Calculated properties

With r2SCAN ΔSCF on r2SCAN+rVV10 geometries, we obtain for a surface F atom (bonded to 2 Hf; 1.6 Å below the adsorbate-free surface's top heavy atom) beside reacted F2 (split into 2 × F (on Hf)) on am-HfO₂ with a surface F concentration of 6.7 at./nm² (coverage 0.84 per nm²) (remark: its lab check passed, but had no case like this; one small patch, and a learned potential made the glass; the surface is metastable, as it has a lower form; other products may be lower) a F 1s core ionization energy (relative to the vacuum level of the surface with no adsorbate, calibrated using one experimental peak) of 690.70 eV. Calculations on an In atom (bonded to 5 O; 3.92 Å from the defect) at interstitial H (charge +1; as a hydroxyl; nearest metals Zn at 2.4 Å, Ga at 2.4 Å, In at 2.4 Å, Zn at 2.6 Å and In at 2.7 Å) in amorphous In-Ga-Zn oxide (In:Ga:Zn = 2:1:3) with LAK on r2SCAN geometries (remark: such values missed their lab check, which had only other elements; a learned potential made the glass; includes a lasting rearrangement of the glass) yield an indium-115 quadrupolar coupling C_Q of -200 MHz. Calculations on the band of the B-O stretch of O bonded to B and Hf (mixed with the B-O stretch of OH bonded to B and Hf; B-O stretch of O bonded to B and Si; one mode per cell) at the reacting site after the step B-O-H* + HfCl4 → B-O-HfCl3* + HCl (earlier: BCl3 binds at O-H and loses Cl as HCl, then H2O replaces the grafted group's Cl with OH, releasing HCl (twice)) on low-cristobalite SiO₂(101) (single-silanol coverage: 4.9 nm⁻²) (1.6 nm² cell) with PBEsol (remark: not checked against measurements; the product may have lower forms; rough, from few k-points) yield an IR intensity per cell summed over both in-plane directions of 190 km/mol. Calculations on the reaction Ru(CH2CHCHCH2)(PhEt)* → Ru(CH2CHCHCH2)* + PhEt* on Ru(0001) precovered with 1.3 PhEt per nm² (1.59 nm² cell, PhEt: ethylbenzene) with harmonic transition-state theory on rev-vdW-DF2 (remark: this method missed its lab check on clean surfaces' barriers; an adsorbate's ring lies on the surface, and has nearly left its metal; an earlier saddle may be higher; may be too fast, as any rise to the separated fragments isn't counted) yield a log10(kf/s⁻¹) at 200 °C of 11.8, a log10(kf/s⁻¹) at 300 °C of 12.0 and a log10(kf/s⁻¹) at 400 °C of 12.1. Calculations on an O atom (in C5H7O2; bonded to C, and to Al of the surface; accepting an H bond from O; one of 2 alike) of reacted acetylacetone (enol) (split into C5H7O2 (on Al) and H (on O)) on pristine (11̄02) facet of α-phase Al₂O₃ (coverage 0.82 per nm²) with PBEsol ΔSCF on r2SCAN+rVV10 geometries (remark: other products may be lower) yield an O 1s core ionization energy (relative to the vacuum level of the surface with no adsorbate, calibrated using one experimental peak) of 537.05 eV and a binding energy offset of the oxygen 1s photoemission peak from the substrate's own peak of 0.93 eV. Calculations on a C atom (bonded to H, O and 2 C) of intact adsorbed iPrOH on bare anatase TiO2(101) (coverage 0.86 per nm²) with r2SCAN on r2SCAN+rVV10 geometries yield a C Bader charge (ground state) of 0.41 e, a final-state Bader charge of C, including the core-hole charge of -0.59 e and a Bader electrons gained by the adsorbate upon core-hole creation (overestimates the charge transfer) of 0.11. With r²SCAN, we obtain for the carbon interstitial neighboring substitutional platinum (Cᵢ–Pt(Si)) in Si (net spin 0 μB at charge 0 and 1 μB at charge -1, in a metastable form at charge -1) (remark: the same atoms are lower as another defect; the spin is unsure; such values missed their lab check) a Franck–Condon relaxation energy in charge state 0 after a vertical transition from charge state -1 of 0.05 eV, a Huang–Rhys factor in charge state 0, starting from the geometry of charge state -1 of 2.2, an effective harmonic phonon energy of the q = 0 potential energy curve in the 0/-1 configuration coordinate diagram of 21 meV, a Franck–Condon relaxation energy in charge state -1 after a vertical transition from charge state 0 of 0.05 eV, a Huang–Rhys factor in charge state -1, starting from the geometry of charge state 0 of 2.2 and an effective harmonic phonon energy of the q = -1 potential energy curve in the 0/-1 configuration coordinate diagram of 22 meV. With harmonic transition-state theory on optB88-vdW//rev-vdW-DF2, we obtain for *N₂H₄ → *NH₂NH + *H on C₆H₆*-precovered Mo(321), 1.2 C₆H₆* nm⁻² (1.67 nm² cell) (remark: the same calculation in rev-vdW-DF2 missed its lab check on clean surfaces' barriers; any barrier to entering the layer is left out) a common logarithm of the reaction probability per surface collision from the gas phase at 300 °C, layer blocking not included of 0.0.